Computed values

According to r2SCAN, Sc4Ru3Ge [R-3m] has a K_0 of 139 GPa.
According to r2SCAN, Sc2NiOs3 [R-3m, no. 166] has a DOS at E_F with SOC of 0.50 per eV per atom and a binding energy per atom relative to free atoms (SOC included) of 6.45 eV/atom.
At the r2SCAN level, Ti5VC3 [C2/m] shows an average QTAIM charge of Ti of 1.27 e, an average QTAIM charge of V of 0.70 e and an average QTAIM charge of C of -2.35 e.
According to r2SCAN, Sc2Ru3Sn [Cmmm] has a C11 of 270 GPa, a C12 of 136 GPa, a C13 of 110 GPa, a C22 of 261 GPa, a C23 of 111 GPa and a C33 of 287 GPa.
According to r2SCAN+SOC, NaAt (sodium astatide) [Fm-3m, no. 225] has a SO split-off energy of 3.23 eV, a magnitude of the valence-band spin splitting of 0.00 meV, a VB spin-splitting coefficient α of 0.00 eV Å, a spin-splitting energy ΔE (CB) of 0.00 meV and a conduction-band spin-splitting constant α of 0.00 eV Å.
At the r2SCAN level, Fr2AmO2F4 [C2/m, no. 12] shows a hole effective mass along [010] of 16 mₑ and a hole effective mass at 5° from the c axis of 47 mₑ.
At the r2SCAN level, MgIn19 [P4/mmm] shows a volume-normalized absorption cross section of a small nanosphere in water (400–700 nm) of 3.4 μm²/μm³ and a volume-normalized absorption cross section of a small nanosphere in water (700–1350 nm) of 1.0 μm²/μm³.
At the r2SCAN+rVV10 level, Li3Sm3ZrSe8 [R-3m, no. 166] (remark: 4f levels left out) shows an energy above hull (E_hull) of 16 meV/atom and a density of 5.37 g/cm3.